Simulation summary

## TiSi4C5 (space group Imm2), neutral Si-on-Ti antisite (Si_Ti), pure-element reservoirs, 50-atom supercell
MS1 results
remark: doubtful: it includes the strain energy of another functional's geometry
E_f: -0.8 eV

## Pd7Cu4Ga (space group P-3m1)
PBEsol results
cell volume per atom: 13 Å³/atom

## Ba4PdCuZn2 (space group P-6m2)
HSE06 results
calculated electronic band gap: 0.0 eV

## FeCo3Ga4 (space group P4/mmm)
LDA (VWN) results
density of states N(E) averaged over approximately EF ± 0.4 eV: 0.764 states/eV per atom
spin polarization near EF: -23.25 %
maximum local spin moment: 1.785 μB

## MnP-type PtSi (001) surface, 11.8 Å thick film
r2SCAN+rVV10 results
work function: 4.9 eV
lab value: PtSi (Pnma): work function 5.4 eV (approximate mid-value of reported values)

## TiCoNiCu (space group F-43m), Rh substituting for Ni (Rh_Ni), 1-in-8 replacement
mBEEF results
density of states N(E) averaged over approximately EF ± 0.4 eV: 0.451 states/eV per atom

## ZrTiSe3Te (space group P3m1)
rVV10 results
remark: doubtful
density of states N(E) averaged over approximately EF ± 0.4 eV: 0.327 states/eV per atom

## Y4N2S2Se (space group C2/m), (010) surface, 3.8 Å film
HISS results
calculated minimum direct band gap: 3.495 eV

## Zr8C5N3 (space group R-3m), Cl substituting for N (Cl_N), 1-in-6 replacement
GAM results
density of states N(E) averaged over approximately EF ± 0.4 eV: 0.278 states/eV per atom

## SrBi2O4 (space group R-3m), 2D sheet, 2-layer stack
rVV10 results
calculated electronic band gap: 2.3 eV

## YB4 (space group P4/mbm), Bi substituting for Y (Bi_Y), 1-in-8 replacement
HSEsol results
density of states N(E) averaged over approximately EF ± 0.4 eV: 0.088 states/eV per atom

## AgBSe2, Al substituting for B in a sheet, 1 in 8
HISS results
calculated largest energy gap near the Fermi level: 2.910 eV
calculated gap between the highest occupied and lowest unoccupied levels: 2.910 eV

## MgIn7La4Pt2Li2 (space group P1)
HSEsol results
density of states N(E) averaged over approximately EF ± 0.4 eV: 0.517 states/eV per atom

## Sn2Ge3C (space group P3m1), B substituting for C (B_C), 1-in-4 replacement
r2SCAN results
substitution energy E_sub: -1.3 eV

## LiAlP2S6, Se substituting for P (Se_P) in a sheet, 1-in-8 replacement
r2SCAN results
net spin magnetic moment per cell: 1 μB
maximum local spin moment: 0.334 μB

## Ta4VMo (space group P4/mmm), (110) surface, 9.0 Å film
HSE06 results
work function: 4.9 eV